Calculated properties

isolated Ir adatom on Ti(0001) under 3% biaxial compressive strain by transition-state theory on RPBE with PBEsol's prefactor (remark: not checked against measurements; probably depends on the cell's size; the program warned about an electronic state; the clean slab's structure differs between functionals) → k_hop per path along the easiest direction (T = 25 °C) 1.4e+07 s⁻¹, k_hop per path along the easiest direction (T = 100 °C) 1.6e+08 s⁻¹, k_hop per path along the easiest direction (T = 250 °C) 2.4e+09 s⁻¹, k_hop per path along the easiest direction (T = 400 °C) 1.1e+10 s⁻¹
monoclinic Ga2O3, Se on the O site (Se_{O}), at the O site with 4 Ga neighbors (average distance 2.01 Å), spin moment 1 μB in the +5 charge state and 0 μB in the +4 charge state by DD-r²SCAN (remark: it has rearranged away from the named sites; one charge is never the lowest (negative U); an unsure charge correction; such barriers missed their lab check, and real ones can be far lower) → activation barrier for capture of an electron at charge +5, Marcus model 1.50 eV
ordered Ga0.125Al0.875N [Cm], K on the Al site (K_{Al}), chemically ordered alloy, 2a site, 4 N neighbors, mean bond length 1.90 Å by r²SCAN with HSE06 band edges (remark: a lower state may be missing; a further charge may be stable) → most positive thermodynamically stable charge state 0.00 e, lower limit of the stable charge states -2 e
InGaZnO4 with an amorphous structure, interstitial H (charge -1; with two electrons trapped on metals) by DFT-r2SCAN (remark: not checked against measurements; a learned potential made the glass; with the core hole its sign may differ; some sites may ionize in a larger cell; some sites aren't minima in HSE06; most sites include a lasting rearrangement of the glass; most sites are probably less stable than at charge +1) → 1σ spread of the initial-state O 1s core-level shift over 64 defect sites, each averaged over O within 4 Å of the defect excluding hydroxyl O, referenced to the same atoms without the defect 0.12 eV
oxygen-deficient ZrO2 in the antipolar Pbca phase, with 3.12% of oxygen sites empty and no charge compensation, Zr32O62 cell, energetically most favorable orientation of this phase when held to the polar phase's (001) plane at -2% equibiaxial strain by DFT-r2SCAN (remark: not checked against measurements) → relative energy with respect to the ferroelectric Pca2_1 film -37.6 meV per formula unit
TMS-silylated amorphous SiO2 with 2.1 O-SiMe3 and 2.1 OH per nm², surface C atom (bonded to 3 H, and to B of the adsorbate; 0.3 Å below the adsorbate-free surface's top heavy atom) beside reacted BCl3 (split into CH3BCl2 (with CH3 from the slab, with no bond to the surface) and Cl (on Si)), adsorbed at an areal density of 0.69/nm² by r²SCAN ΔSCF on r²SCAN+rVV10 geometries (remark: its lab check passed, but had no case like this; one small patch, and a learned potential made the glass; the surface is metastable, as it has a lower form; other products may be lower) → BE(C 1s) relative to E_vac of the surface prior to adsorption (single-line experimental calibration) 289.39 eV
AlMe2(OiPr) adsorbed on Ge(100)-(2×1), with one Cl on each dimer atom, 0.78 intact molecules per nm² by ωB97M-V//r²SCAN+rVV10 (remark: not checked against measurements; counts from the monomer, though the vapour can be largely dimers; at best metastable, as a reacted form is lower in r2SCAN+rVV10) → adsorption energy E_ads (negative = exothermic) -0.52 eV
amorphous In-Ga-Zn oxide (In:Ga:Zn = 2:1:3), Zn atom (bonded to 4 O and 1 H; to 4 O without the defect; 2.08 Å from the defect) at interstitial H (charge -1; as H on metal; nearest metals Zn at 1.9 Å, In at 1.9 Å, Zn at 2.1 Å, Zn at 2.2 Å and In at 3.4 Å) by DFT-r2SCAN (remark: such values missed their lab check; a learned potential made the glass; usually not the lowest form at this charge; includes a lasting rearrangement of the glass) → ⁶⁷Zn quadrupolar coupling constant C_Q -26.2 MHz, electric field gradient asymmetry parameter 0.38
the second transition state in the aqueous cleavage of the Si-C bond of Si(OH)F2-CH3 (a cluster model of a low-k organosilicate) by water (helped by NH3), 3 further explicit waters, etchant at 1 mol/L, associative path; at this point: Si-C breaks and H transfer by ωB97M-V/SMD//B3LYP-D4 → Wiberg bond order between the central Si and the leaving C 0.36, IAO net charge q(Si) of the central atom 1.95 e, charge of the departing C atom in the intrinsic atomic orbital basis -0.83 e
a rearranged form of fluorinated hexagonal La2O3(0001), with F, after replacing 3.3 O per nm² by 2 F each, 1.20 nm² cell by HSE06//r²SCAN+rVV10 (remark: a rebuilt layer, which a real surface needn't reach; the slab may be too thin) → vacuum level shift relative to the unmodified surface, referenced to the electrostatic potential deep in the slab 0.41 eV
Ni solute at the hcp Ru (21-31) twin boundary, solute coverage 1.07 atoms/nm² by DFT-r2SCAN (remark: this method missed its lab check) → segregation energy at the most favorable segregation site, referenced to the lowest-energy bulk Ru site (negative means segregation is favorable) -0.58 eV
silver interstitial in amorphous Ta2N, seeded in the largest open-volume sites and relaxed, site-averaged by PBEsol on r²SCAN geometries (remark: not checked against measurements; a learned potential made the glass; an estimate, as the glass settled further at some sites) → heat of solution relative to bulk Ag 1.15 eV
a-In-Zn-O (cation ratio In:Zn = 1:2), Zn atom (bonded to 5 O at 2.09 to 2.27 Å), quenched sample no. 5, free of defects by r²SCAN with semicore states (remark: such values missed their lab check; a learned potential made the glass) → ⁶⁷Zn quadrupolar coupling constant C_Q 20.7 MHz
amorphous In-Ga oxide (In:Ga = 1:2), O atom (neighbours Ga at 1.92 Å (which has 4 O), Ga at 1.95 Å (4 O), Ga at 2.03 Å (5 O), In at 2.59 Å (6 O); 3.77 Å from the defect) at interstitial H (charge -1; as H on metal; nearest metals Ga at 1.5 Å, In at 2.7 Å, Ga at 2.8 Å, Ga at 3.5 Å and Ga at 3.6 Å) by r²SCAN ΔSCF (remark: not checked against measurements; a learned potential made the glass; usually not the lowest form at this charge; includes a lasting rearrangement of the glass; without the cell's charged background, about 0.2 eV higher per unit of positive charge) → core-electron binding energy shift ΔCEBE of O 1s from the O mean in the defect-free film 0.79 eV
NH2O⁻ attack on Si(SiH3)(OH)2-H (a cluster representing silicon) with Si–H cleavage in water, with 3 extra explicit water molecules and 1 M etchant, via an associative route by DLPNO-CCSD(T)/CBS//B3LYP-D4 plus ωB97M-V/SMD solvation (remark: this method missed its lab check; the change with temperature is unreliable; a lower path may exist) → log10(k_Eyring/s⁻¹) per bond at 80 °C with 1 mol/L etchant 1.4
a-Ga-Zn-O (cation ratio Ga:Zn = 5:1), O atom (neighbours Ga at 1.83 Å (which has 4 O), Ga at 1.87 Å (5 O), Zn at 2.07 Å (5 O)), sample 2, generated by quenching, no defect introduced, smeared by 1 eV, energy axis anchored to the peak position measured for ZnO by LAK with a full core hole on r²SCAN geometries (remark: such values missed their lab check; a learned potential made the glass) → oxygen K-edge photoabsorption onset (defined by σ reaching 0.25 Mb) 532.68 eV, center of gravity of the O K-edge absorption from 528 to 548 eV 538.56 eV, O K-edge XAS peak position (1st of 2 peaks) 535.0 eV, O K-edge XAS peak position (peak 2 of 2) 537.4 eV
In_Mo in a-Mo2C, averaged over sites by PBEsol on r²SCAN geometries (remark: not checked against measurements; a learned potential made the glass; sites were chosen for an easy hop of the host's atom) → Eb(solute–V_Mo), neighbouring pair, positive for attraction 0.56 eV
B at the coincidence interface of Cu(111) with O-terminated α-quartz SiO2(0001), substituting on the most open Cu site, one solute atom per 0.66 nm², matched at 4:1 surface cells, rotated by 0°, SiO2 strained by 2.8% and 2.8% by DFT-r2SCAN (remark: not checked against measurements; an idealized interface, with no sites tried inside the SiO2) → segregation energy with respect to the interstitial solute in bulk Cu (negative if bound) -3.18 eV
loss of I⁻ from WI6 on gas-phase electron attachment to leave neutral WI5 by CCSD(T)//ωB97X-D3(BJ) (remark: not checked against measurements; some of this molecule's thresholds have a large triples correction; the neutral has a lower form) → minimum energy thermochemically required for the reaction at 0 K -2.40 eV
gaseous SnCl2I, name: dichloroiodotin by G0W0@ωB97X-D3(BJ)//ωB97X-D3(BJ) (remark: not checked against measurements) → BE of occupied level 7 (levels counted from the highest, degeneracies grouped) 12.4 eV, BE of occupied level 8 (levels counted from the highest, degeneracies grouped) 12.7 eV, BE of occupied level 9 (levels counted from the highest, degeneracies grouped) 13.1 eV, BE of occupied level 10 (levels counted from the highest, degeneracies grouped) 13.2 eV, BE of occupied level 11 (levels counted from the highest, degeneracies grouped) 13.6 eV, BE of occupied level 12 (levels counted from the highest, degeneracies grouped) 16.1 eV
amorphous-phase ZnSnO3, one H2O molecule, at one cell's bottleneck, in a ring of 3 Sn, 2 Zn and 5 O atoms, centred 1.67 Å from the nearest atom of the undisturbed glass, closest contact H to O 1.27 Å by transition-state theory on r²SCAN+rVV10 (remark: not checked against measurements; a learned potential made the glass; bonds of the glass change; for the intact gas, which may also react with the glass; uncertain by an order of magnitude or more; a real film may be far more permeable) → log10(P in mol/m/s/Pa) for the given cell, dilute-gas regime, 200 °C -43.9, log10(P in mol/m/s/Pa) for the given cell, dilute-gas regime, 400 °C -35.8
anatase TiO2:Sb (I41/amd) with Sb_Ti on 6.25% of Ti sites, 1.8×10²¹ cm⁻³, without spin-orbit coupling, periodic arrangement of neutral dopant atoms, undoped bulk r2SCAN cell dimensions by TASK on r²SCAN geometries (remark: the same calculation in HSE06 missed its lab check) → computed doped-minus-undoped band gap difference using the host-like band edges 0.256 eV
Si0.5Ge0.5(100)-(2×1), with one Cl on each dimer atom, C atom (in C2H5Zn; bonded to 2 H, C and Zn) of reacted ZnEt2 (split into C2H5ClZn (with Cl from the slab, on Cl) and C2H5 (on Ge)), coverage 0.82 per nm² by r²SCAN ΔSCF on r²SCAN+rVV10 geometries (remark: not checked against measurements; one random arrangement of the alloy; other products may be lower) → C 1s core-level shift vs. C bonded to 2 H, C and Zn in gas-phase ZnEt2 -0.19 eV, ΔEIS(C 1s) relative to C bonded to 2 H, C and Zn in ZnEt2 gas 1.19 eV, final-state (screening) part of the C 1s shift (relative to C bonded to 2 H, C and Zn in gaseous ZnEt2) -1.38 eV
TiO2 [I41/amd], anatase-type lattice, tensile strain along [110] under uniaxial stress, other stresses relaxed by DFT-r2SCAN (remark: past the first instability in r2SCAN) → strain energy at 7.5% tensile strain 35.6 meV atom⁻¹, strain energy at 10% tensile strain 62.4 meV atom⁻¹, strain energy at 12.5% tensile strain 96.0 meV atom⁻¹, strain energy at 15% tensile strain 136.0 meV atom⁻¹, strain energy at 17.5% tensile strain 181.7 meV atom⁻¹, strain energy at 20% tensile strain 232.4 meV atom⁻¹
amorphous 3:2:1 indium-gallium-zinc oxide, nearest metal to an H on metal at an O vacancy holding two H (charge +2) by LAK ΔSCF on r²SCAN geometries (remark: not checked against measurements; a learned potential made the glass; without the cell's charged background, about 0.2 eV higher per unit of positive charge) → mean Ga 2p core-level binding-energy shift over 4 Ga sites (relative to the Ga mean in the defect-free film) 0.24 eV, lowest Ga 2p chemical shift from the mean gallium binding energy in the defect-free film (4 sites where the atom is gallium) 0.06 eV, Ga 2p binding energy minus its mean over Ga atoms in the defect-free film, highest of 4 sites where the atom in question is Ga 0.32 eV
4H-SiC(000-1) with every top-layer C atom bearing a single H, etch step (*Si)3CH + F(g) → (*Si)3C• + HF(g) (F• taking H), 0.98 nm² surface cell by RPBE//r²SCAN+rVV10 (remark: r2SCAN+rVV10 missed its lab check on barriers; no saddle was found; on the hexagonally stacked one of this polytype's two terraces; semilocal DFT tends to lower or remove radicals' barriers; the barrier from the intact adsorbed state is unknown) → overall activation barrier including product desorption (maximum energy increase from any state to a subsequent one) 0.27 eV
gaseous IrCp(vtms)⁻, doublet, rearranged, anion of: (cyclopentadienyl)(vinyltrimethylsilane)iridium by ωB97X-D3(BJ) → zero-point energy 6.448 eV
amorphous Si3N4 at surface coverages of 4.3 nm⁻² for NH2 and 4.3 nm⁻² for NH, band of the C-H stretch of CH3 bonded to N (the highest in wavenumber of 3 such; 2 modes per cell) at the reacting site after the step N-H* + Hf(NMe2)4 → N-Hf(NMe2)3* + HNMe2, cell area 1.2 nm² by DFT-PBEsol (remark: such values missed their lab check in r2SCAN+rVV10; one small patch, and a learned potential made the glass; the product may have lower forms) → harmonic band position averaged over modes with intensities as weights 2988 cm⁻¹
alpha-Al2O3 [R-3c], Hf on Al's site next to La on Al's site, charge +2, spin 1/2, about C1 symmetry by PBEsol on HSE06 geometries → total net spin on aluminum atoms 0.00 electrons, total net spin on hafnium atoms 0.00 electrons, total net spin on lanthanum atoms 0.04 electrons, total net spin on oxygen atoms 0.96 electrons
amorphous AlF3, ligand transfer F* + Sn(acac)2 → acac* + SnF(acac), which hands acac to a top Al atom (originally bonded to 5 F), 1.39 nm² cell by HSE06-D3(BJ)//r²SCAN+rVV10 (remark: r2SCAN+rVV10 missed its lab check on barriers; a higher saddle may lie on the way; a lower path may exist; a more strongly bound state lies off this path; one site of one small amorphous model; the barrier may be largely the molecule's release from another site; the saddle may be that of another motion) → overall activation barrier including product desorption (maximum energy increase from any state to a subsequent one) 2.37 eV
bare In0.5Ga0.5As(110) surface, Cl atom (in Cl3Si; bonded to Si; one of 3 alike) of reacted SiCl4 (split into Cl3Si (on As) and Cl (on Ga)), adsorbed at an areal density of 0.69/nm² by r²SCAN ΔSCF on r²SCAN+rVV10 geometries (remark: not checked against measurements; the alloy is an ordered stand-in; other products may be lower) → Cl 2p3/2 XPS chemical shift referenced to the Cl atom bonded to Si in the free SiCl4 molecule -1.81 eV, initial-state term of ΔEB(Cl 2p3/2) relative to Cl attached to Si in SiCl4 gas 0.21 eV, final-state component ΔE_final of the Cl 2p3/2 shift from Cl bonded to Si in SiCl4 gas -2.02 eV
AlCl3* on Al/Rh-terminated RhAl(110) precovered with 3.0 PF3/nm², surface cell area 1.01 nm² by r²SCAN+rVV10//rev-vdW-DF2 (remark: the same calculation in rev-vdW-DF2 missed its lab check on clean surfaces; it may split as it lands) → shift in adsorption energy vs. the clean surface (positive if weaker) -0.02 eV